DFT results

orthorhombic ordered GaP0.5As0.5 [Pmn21], (100) surface, film 7.9 angstroms in thickness
functional: MS2
remark: doubtful: it includes the strain energy of another functional's geometry
surface energy: 0.67 J/m2

fcc Au, (111) surface, film 9.5 angstroms in thickness
functional: LDA (VWN)
remark: doubtful: it includes the strain energy of another functional's geometry
surface energy: 1.20 J/m2
observed: Au (fcc, Fm-3m): mean surface energy = 1.4 J/m²

hexagonal NbSiC2 [P63mc], (10-10) surface, film 11.0 angstroms in thickness
functional: PBEsol
remark: doubtful: it includes the strain energy of another functional's geometry
surface energy: 1.72 J/m2

CuBiOTe [P4/nmm], (100) surface, 4.1 Å film
functional: PET-OMAD-S (machine-learned potential)
surface energy: 0.36 J/m2

hexagonal Ru3Re [P63/mmc], (0001) surface, film 8.7 angstroms in thickness
functional: PBE
surface energy: 2.75 J/m2

rhombohedral HfBaN2 [R3m], (11-20) surface, film 7.3 angstroms in thickness
functional: PBEsol
surface energy: 0.86 J/m2

bcc Fe [Im-3m], (001) surface, film 8.5 angstroms in thickness
functional: PBEsol
remark: doubtful: it includes the strain energy of another functional's geometry
surface energy: 3.08 J/m2
observed: Fe (bcc, Im-3m): mean surface energy = 2.1 J/m²

tetragonal ordered Hf0.5Zr0.5O2 [I41/a], (110) surface, film 7.1 angstroms in thickness
functional: PBEsol
surface energy: 1.14 J/m2

hexagonal MoW2N3 [P-6m2], (11-20) surface, film 8.5 angstroms in thickness
functional: r2SCAN
remark: doubtful: it includes the strain energy of another functional's geometry
surface energy: 1.90 J/m2

tetragonal GaInTe5 [I-4], (100) surface, film 7.9 angstroms in thickness
functional: RPBE
remark: doubtful: it includes the strain energy of another functional's geometry
surface energy: 0.00 J/m2

MgZnO2 [P-6m2], (11-20) surface, 3.5 Å film
functional: LDA
remark: doubtful: it includes the strain energy of another functional's geometry
surface energy: 1.47 J/m2

orthorhombic ordered Sn0.5Si0.5O2 [Pmn21], (100) surface, film 4.4 angstroms in thickness
functional: PBE
remark: doubtful: it includes the strain energy of another functional's geometry
surface energy: 1.40 J/m2

monoclinic MoP4 [C2/c], (001) surface, film 8.2 angstroms in thickness
functional: MACE-MPA-0 (machine-learned potential)
surface energy: 0.94 J/m2

monoclinic In3PAsSb [Cm], (010) surface, film 6.5 angstroms in thickness
functional: LDA
remark: doubtful: it includes the strain energy of another functional's geometry
surface energy: 0.65 J/m2

orthorhombic TiGeO4 [Cmmm], (100) surface, film 12.8 angstroms in thickness
functional: r2SCAN+rVV10
surface energy: 0.98 J/m2

NiAs-type BiNi [P63/mmc], (10-10) surface, film 7.2 angstroms in thickness
functional: PBE
surface energy: 0.68 J/m2

orthorhombic NbTa2C3 [Immm], (001) surface, film 9.5 angstroms in thickness
functional: RPBE
remark: doubtful: it includes the strain energy of another functional's geometry
surface energy: 3.20 J/m2

hexagonal CdSe, (10-10) surface, film 15.2 angstroms in thickness
functional: r2SCAN
remark: doubtful: it includes the strain energy of another functional's geometry
surface energy: 0.32 J/m2

α-Ga2O3 [R-3c], (10-11) surface, 8.3 Å film
functional: PBE
remark: doubtful: it includes the strain energy of another functional's geometry
surface energy: 1.54 J/m2

AlNb2C MAX phase [P63/mmc], (11-20) surface, film 4.6 angstroms in thickness
functional: PBEsol
surface energy: 2.82 J/m2

rhombohedral ordered InP0.5As0.5 [R3m], (11-20) surface, film 6.3 angstroms in thickness
functional: MACE-MPA-0 (machine-learned potential)
surface energy: 0.52 J/m2

monoclinic AlInO3 [C2/m], (001) surface, film 11.7 angstroms in thickness
functional: PBE+D3(BJ)
surface energy: 1.68 J/m2

orthorhombic Ag2S [Cmcm], (010) surface, film 6.9 angstroms in thickness
functional: PET-OMAD-S (machine-learned potential)
surface energy: 0.21 J/m2

wurtzite ZnO, (10-10) surface, film 11.2 angstroms in thickness
functional: PBE+rVV10L
remark: doubtful: it includes the strain energy of another functional's geometry
surface energy: 1.12 J/m2

tetragonal Al3NiRu [I4mm], (110) surface, film 6.5 angstroms in thickness
functional: r2SCAN
surface energy: 1.73 J/m2

hafnon (HfSiO4), (110) surface, film 4.7 angstroms in thickness
functional: PBEsol
surface energy: 1.38 J/m2

tetragonal ordered Mg0.2Zn0.8S [I-4], (100) surface, film 12.8 angstroms in thickness
functional: r2SCAN+rVV10
remark: doubtful: it includes the strain energy of another functional's geometry
surface energy: 1.17 J/m2

orthorhombic Cd2BeSSe2 [Imm2], (010) surface, film 6.1 angstroms in thickness
functional: SCAN
remark: doubtful: it includes the strain energy of another functional's geometry
surface energy: 0.49 J/m2

rhombohedral TlScSe2 [R-3m], (11-20) surface, film 5.9 angstroms in thickness
functional: PBEsol
surface energy: 0.67 J/m2

Mn3Ir [P63/mmc], (0001) surface, 8.0 Å film
functional: PBEsol
remark: doubtful
surface energy: 3.05 J/m2

rock-salt CaTe [Fm-3m], (110) surface, 20.0 Å film
functional: LDA
surface energy: 0.83 J/m2

tetragonal IrZr2 [I4/mcm], (101) surface, film 4.3 angstroms in thickness
functional: PBEsol
surface energy: 1.91 J/m2